Calculated properties

SCAN predicts that SrPbTa2O7 (#5) (remark: doubtful: it includes the strain energy of another functional's geometry) has an E_mix (ref. Sr2Ta2O7 and Pb2Ta2O7, both C2/m) of -2.672 meV atom⁻¹.